Crystal & Case & Functional & Remark & ¹⁷O QCC (C_Q) [MHz] & Quadrupolar asymmetry parameter η_Q \\
\hline
amorphous InGaZnO4 quenched at 3 K/ps & O atom (bonded to 1 In and 2 Ga; 3.72 Å from the defect) at interstitial H (charge -1; as a hydroxyl; nearest metals In at 2.5 Å, Zn at 2.6 Å, In at 2.6 Å, Ga at 2.8 Å and Zn at 2.8 Å) & r2SCAN & such values missed their lab check; a learned potential made the glass; it may ionize in a larger cell; metals trap two of the electrons, and in HSE06 such forms are almost never as stable as charge +1 & 4.27 & 0.56 \\